Task: estimate the DFT (PBE) result for the (1 1 0) surface plane of cubic InMnNi2 (Fm-3m) (4.3 Å thick layer).
Answer: ⟨dNN⟩ 2.510 Å, film thickness (nucleus to nucleus) 2.836 Å and shortest nearest-neighbor distance 2.451 Å

Q: What does PBE+D3(BJ) give for a 2D sheet of CdCl2-type cadmium bromide (R-3m) (layer count 2)?
A: The ⟨dNN⟩ is 2.795 Å, the thickness excluding van der Waals radii is 9.513 Å and the average layer-to-layer distance is 6.344 Å.

Task: estimate the r2SCAN meta-GGA result for the (11-20) surface plane of hexagonal ordered Mg0.5Zn0.5O (P-6m2) (3.5 Å thick layer).
Answer: ⟨dNN⟩ 1.932 Å, film thickness (nucleus to nucleus) 2.110 Å and shortest nearest-neighbor distance 1.922 Å

Q: What does DFT (PBE) give for the (1 1 0) surface plane of zinc-blende ZnS (11.6 Å thick layer)?
A: The ⟨dNN⟩ is 2.312 Å, the film thickness (nucleus to nucleus) is 9.902 Å and the shortest nearest-neighbor distance is 2.276 Å.

Task: estimate the DFT (PBEsol) result for a (110) film of IrAl (about 11 Å thick, with W for the outermost Al).
Answer: ⟨dNN⟩ 2.579 Å, thickness excluding van der Waals radii 8.832 Å and dNN between a substituted site and the rest of the film 2.597 Å

Q: What does DFT (PBE) give for the (11-20) surface plane of trigonal InAgAu3 (P3m1) (4.6 Å thick layer) (remark: doubtful)?
A: The ⟨dNN⟩ is 2.814 Å and the shortest nearest-neighbor distance is 2.803 Å.

Q: What does DFT (PBE) give for the (1 0 0) surface plane of orthorhombic NiPtFe (Imm2) (5.4 Å thick layer)?
A: The ⟨dNN⟩ is 2.497 Å, the film thickness (nucleus to nucleus) is 3.847 Å and the shortest nearest-neighbor distance is 2.461 Å.

Task: estimate the DFT (PBEsol) result for the (10-10) surface plane of rhombohedral ordered Ga0.5Al0.5 (R-3m) (8.3 Å thick layer).
Answer: ⟨dNN⟩ 2.761 Å, film thickness (nucleus to nucleus) 7.266 Å and shortest nearest-neighbor distance 2.739 Å

Task: estimate the DFT (PBEsol) result for the (1 1 0) surface plane of α-tungsten (6.7 Å thick layer).
Answer: ⟨dNN⟩ 2.674 Å, film thickness (nucleus to nucleus) 4.318 Å and shortest nearest-neighbor distance 2.674 Å

Task: estimate the r2SCAN meta-GGA result for the (1 0 0) surface plane of tetragonal Ru2ThGe2 (I4/mmm) (8.5 Å thick layer).
Answer: ⟨dNN⟩ 2.549 Å, film thickness (nucleus to nucleus) 6.715 Å and shortest nearest-neighbor distance 2.378 Å

Q: What does DFT (PBEsol) give for the (1 1 0) surface plane of tetragonal titanium disulfide (TiS2) (I-42d) (9.5 Å thick layer)?
A: The ⟨dNN⟩ is 2.236 Å, the film thickness (nucleus to nucleus) is 7.922 Å and the shortest nearest-neighbor distance is 2.197 Å.

Task: estimate the DFT (PBEsol) result for the (10-10) surface of 2H-LiNbS2 (P63/mmc) (11.5 Å film).
Answer: ⟨dNN⟩ 2.452 Å, film thickness (nucleus to nucleus) 10.64 Å and shortest nearest-neighbor distance 2.398 Å

Task: estimate the DFT (PBEsol) result for the (010) surface of ReCoP (Pnma) (7.5 Å film).
Answer: ⟨dNN⟩ 2.235 Å, film thickness (nucleus to nucleus) 5.820 Å and shortest nearest-neighbor distance 2.165 Å

Task: estimate the DFT (PBEsol) result for the (0 1 0) surface plane of orthorhombic CdNa (Pmmn) (5.2 Å thick layer).
Answer: ⟨dNN⟩ 3.082 Å, film thickness (nucleus to nucleus) 3.209 Å and shortest nearest-neighbor distance 3.026 Å

Task: estimate the DFT (PBEsol) result for the (11-20) surface of TiW2CN2 (P-6m2) (8.6 Å film).
Answer: ⟨dNN⟩ 2.082 Å, film thickness (nucleus to nucleus) 7.001 Å and shortest nearest-neighbor distance 1.961 Å

Task: estimate the DFT (PBEsol) result for a 2D sheet of ordered Sn0.5Ge0.5Se.
Answer: ⟨dNN⟩ 2.588 Å, thickness excluding van der Waals radii 2.747 Å, lattice parameter a 5.881 Å, cell parameter along the b axis 5.902 Å, average nearest-neighbor distance around Ge (CN = 5) 2.863 Å and average nearest-neighbor distance around Sn (CN = 5) 2.904 Å